r²SCAN gives MgCdZn2S4 [Pc] an ionisation energy of a hydrogen-like donor of 51.0 meV, an effective donor Bohr radius aD of 17.5 Å and a static relative permittivity εr screening a point charge of 8.0.
r²SCAN predicts that Ca4Cu3Si [Pmm2] has an average vacancy-set energy of 1.14 eV.
r²SCAN gives Co9Ge4B2 [I-42m] an average volume per atom of 10.7 Å³/atom.
r2SCAN+rVV10 predicts that Pd2Au3In3 [P-62m] has an incompressibility of 129 GPa.